First-principles data

Compound  Symmetry  System  measured  Theory  Remark  Result
ordered Li4Si0.5Ge0.5O4  Amm2, #38  -  -  MS2  doubtful: it includes the strain energy of another functional's geometry  energy of mixing from Li4GeO4 and Li4SiO4 in the Cmcm structure 1.537 meV/atom
MnP-type PdGe  Pnma, #62  (001) facet, 9.3 Å film  -  DFT (PBEsol)  -  mean distance to the nearest neighbour 2.484 Å; distance between the film's outermost nuclei 8.209 Å; shortest distance between two atoms 2.471 Å
V3Co  Pm-3n, #223  Fe substitutional on Co, 1 in 8  -  DFT (PBEsol)  -  lattice constant a 4.588 Å; mean distance from the doped site to its 12 nearest neighbours 2.557 Å; change in volume per atom 0.088 %
α-Si3N4  -  Ge substitutional on Si (site 2 of 2), 1 in 12  -  r2SCAN+rVV10  doubtful: it includes the strain energy of another functional's geometry  substitution energy 2.7 eV
Ti4TaNbMoAl9  Pmmm  -  -  MACE-MPA-0 (machine-learned potential)  -  volume 16 Å³ per atom
ScBiFe2O6  R3, #146  Zr substitutional on Sc, 1 in 4  -  r2SCAN meta-GGA  not the ground state  density of states within about 0.4 eV of the Fermi level 0.151 states/eV per atom; spin polarisation near the Fermi level -100 %; net spin moment of the cell 39 μB; largest spin moment on one atom 3.806 μB
zinc-blende GaBi  -  neutral interstitial O, 32-atom cell  -  r2SCAN meta-GGA  doubtful  density of states within about 0.4 eV of the Fermi level 0.201 states/eV per atom
ordered Hf0.5Ti0.5O2  I-4m2, #119  -  -  DFT (PBE)  doubtful  lattice constant c 10.15 Å
zinc-blende Sn0.5Si0.5  -  -  -  DFT-LDA  -  elastic Debye temperature 329.4 K
ilmenite-type LiTaO3  R-3  -  LiTaO3 (R3c): longitudinal speed of sound 6.19 km/s (acoustic velocity for backward Brillouin scattering), Debye temperature 452 K (single crystal, diffraction); LiTaO3 (trigonal, R3c): Poisson's ratio 0.207 (298 K, Hill average of measured adiabatic single-crystal elastic constants), transverse speed of sound 3.514 km/s (298 K, Hill average of measured adiabatic single-crystal elastic constants)  DFT (PBEsol)  -  elastic constant C44 18.54 GPa; highest zone-centre vibration of the computed cell 776.5 cm⁻¹; Poisson's ratio (Hill average) 0.315; longitudinal speed of sound in a polycrystal 4.472 km/s; transverse speed of sound in a polycrystal 2.324 km/s; elastic Debye temperature 346.8 K
ordered CsK0.5Rb0.5S3  Cm, #8  (010) facet, 7.6 Å film  -  DFT (PBEsol)  -  electron affinity 2.7 eV
Ga4AlN3P2  R3m  -  -  DFT (PBEsol)  -  lowest optical phonon at the zone centre (negative if imaginary) 61.80 cm⁻¹
ZnGa2P2I2  -  freestanding sheet  -  DFT (PBE)  -  mean distance to the nearest neighbour 2.437 Å; height between the outermost atoms 3.347 Å; lattice constant a 7.832 Å; lattice constant b 8.317 Å; mean distance from Ga to its 2 nearest neighbours 2.361 Å
PtPdSi2  Pmn21, #31  (100) facet, 3.6 Å film  -  DFT (PBE)  -  density of states within about 0.4 eV of the Fermi level 0.567 states/eV per atom
BiSbSeTe2  R3m  sheet, 1 layer  -  r2SCAN meta-GGA  -  hole mass (harmonic mean over directions) 0.290 m_e
TaNb3AsP3  Cm  (010) surface, 5.0 Å film  -  DFT (PBEsol)  -  work function 4.4 eV
HfGeO4  C2/c, #15  neutral Ge vacancy, 24-atom cell  -  DFT-LDA  -  net spin moment of the cell 4 μB; largest spin moment on one atom 0.441 μB
ScRu  -  (110) film, about 9 Å thick, with Nb for the outermost Sc  -  DFT (PBE)  -  density of states within about 0.2 eV of the Fermi level 0.779 states/eV per atom
Cu3Ni  Pm-3m, #221  -  -  r2SCAN+rVV10  doubtful  mean Fermi velocity 5.177 10⁵ m/s
GaAl6  R-3m, #166  -  -  DFT (PBEsol)  -  lattice constant a 2.863 Å; lattice constant c 48.31 Å
TiNbRu4Al2  P4/mmm, #123  -  -  DFT (PBEsol)  doubtful  density of states within about 0.4 eV of the Fermi level 0.469 states/eV per atom
ordered SnS1.25Te0.25Se0.5  Cm, #8  -  -  DFT (PBEsol)  -  energy of mixing from Sn4S5Se3 and Sn4S5Te3 in the Cm structure 7.549 meV/atom
PtNiSi  I-4m2, #119  (100) facet, 5.8 Å film  -  DFT (PBEsol)  -  surface energy 1.7 J/m²
InGaS3  R32, #155  -  -  DFT (PBE)  -  lattice constant a 6.448 Å; lattice constant c 17.29 Å